* film of FeAl6(100) on TiC(100): r2SCAN+rVV10 work of interfacial separation 2.62 J m-2, minimum interfacial distance 2.00 Å, work function of FeAl6 minus that of TiC -0.678 eV